A neutral Na vacancy in K4Na2Al2As3P in P1 (24-atom cell) was studied in GGA-PBEsol, where its calculated widest band gap in the vicinity of the Fermi level equals 1.052 eV and its calculated highest occupied to lowest unoccupied eigenvalue gap equals 0.000 eV.